Simulation summary

Compound & Case & Theory & Remark & Adsorption energy before reaction (negative if bound) [eV] \\
\hline
alpha-cristobalite SiO$_{2}$ (101) surface, single silanol coverage 4.9 /nm² & reaction Mg-O-H* + Hf(NMe2)4 → Mg-O-Hf(NMe2)3* + HNMe2 (next cycle's ligand exchange; following O-H* + MgCp2 → O-Mg(C5H5)* + CpH and then O-Mg(C5H5)* + H2O → O-Mg(OH)* + CpH; the grafted Mg is bonded to two O and one OH of the surface), 1.63 nm² cell & RPBE//r2SCAN+rVV10 & not checked against measurements; other bonds change too; the reference surface relaxed to a lower form & 0.24 \\